First-principles data

Formula  System  Theory  Remark  Result
aqueous cleavage of the Si-H bond of SiH(CH3)2-H (a cluster model of hydrogen-rich SiC or SiCO) by water  3 further explicit waters, in pure water, direct path with no adduct  r²SCAN-D4/SMD//B3LYP-D4  this method missed its lab check; the change with temperature is unreliable  lg(k/s⁻¹) per bond from Eyring theory in pure H2O at 80 °C -7.6; lg(k/s⁻¹) per bond from Eyring theory in pure H2O at 160 °C -5.4
aqueous-phase Si-Si bond-breaking reaction of HF with SiF₃-Si(SiH₃)₂GeH₃ (a model compound for SiGe)  3 further explicit waters, etchant at 1 mol/L, associative path  PBE0-D3(BJ)/SMD//B3LYP-D4  this method missed its lab check; the change with temperature is unreliable; B3LYP-D4 and ωB97M-V disagree, so the saddle may be misplaced  decadic logarithm of the Eyring–Polanyi rate per bond in s⁻¹ at 80 °C with etchant at 1 mol dm⁻³ -3.2